Computed values

We ran r2SCAN+D4 on AgHgAlSe₃ in C222₁ and found that its density ρ is 6.25 g/cm³ and its ΔE vs. competing phases is 6 meV/atom.
We ran r²SCAN on Zr2InN in P63/mmc and found that its density ρ is 7.40 g/cm³, its ΔE vs. competing phases is -38 meV/atom and its density of states at the Fermi energy is 0.39 per eV per atom. Measurements on Zr2InN (P63/mmc) find a density of 7.53 g/cm³ (hexagonal, X-ray density).
We ran GGA-PBEsol on rubidium tantalate (RbTaO₃) in R3m and found that its density ρ is 7.98 g/cm³.
When Lu₃MnPd₄ in Im3̄m is calculated with r²SCAN, the density ρ is 11.15 g/cm³, the cohesion energy is 4.88 eV atom⁻¹ and the density of states at the Fermi energy is 0.426 per eV per atom.
We ran r²SCAN on potassium sulfocyanide (KSCN) in Pmn2₁ and found that its density ρ is 1.63 g/cm³, its ΔE vs. competing phases is 48 meV/atom and its cohesion energy is 4.56 eV atom⁻¹. Experiment gives KSCN (orthorhombic, Pbcm) a density of 1.886 g/cm³.
When Sc3S4 in Pm-3m is calculated with r2SCAN+rVV10, the density ρ is 3.21 g/cm³, the ΔE vs. competing phases is 110 meV/atom, the cohesion energy is 5.70 eV atom⁻¹ and the density of states at the Fermi energy is 0.21 per eV per atom.
When Sm₂VO₄(PO₄) in I4̄m2 is calculated with r²SCAN, the density ρ is 5.28 g/cm³ and the ΔE vs. competing phases is 6 meV/atom.
We ran r²SCAN on ScRhPd₂H₂ in C2 (NM calculation) and found that its density ρ is 9.02 g/cm³, its cohesion energy is 4.28 eV atom⁻¹ and its density of states at the Fermi energy is 0.186 per eV per atom.